- α-Al₂O₃ (R3̄c), nitrogen-magnesium pair (N_O–Mg_Al), charge +1, spin 1/2, about C1 symmetry, nucleus: Al with 5 O at 1.86 to 1.96 Å and 1 N at 2.06 Å, 2.06 Å from the atom with the most spin: PBEsol on HSE06 geometries (remark: the isotropic part lacks core polarization) ²⁷Al isotropic hyperfine coupling constant -15.7 MHz, axial part b of the aluminum-27 hyperfine interaction (A∥ = A_iso + 2b) 1.05 MHz